Compound, Symmetry, Method, Longitudinal sound velocity v_l (polycrystalline) [km s⁻¹], "Speed of sound (shear waves, polycrystal) [km s⁻¹]", θ_D from elastic constants [K]
tetragonal BeZnCuGaS4, I-4, PBEsol, 5.996, 3.248, 416.6
AlIn4As2Sb3, Cm, PET-MAD-S 1.6+D3(BJ) (machine-learned potential), 3.876, 2.068, 220.0
monoclinic CsTiTeSe, Cc, PBEsol, 2.199, 1.151, 114.9
cubic antiperovskite Na3TeH, -, HSE06, 4.065, 2.492, 296.2
tetragonal ordered Ta0.5Nb2.5In, I4/mmm, PBEsol, 4.981, 2.580, 325.9
Ru2CoNi, P-6m2, PBEsol, 6.441, 3.414, 496.8
Fe2Co2Al7, C2/m, PBEsol, 7.245, 4.153, 585.7
double perovskite K2LiAlH6, -, r2SCAN, 6.487, 4.080, 589.8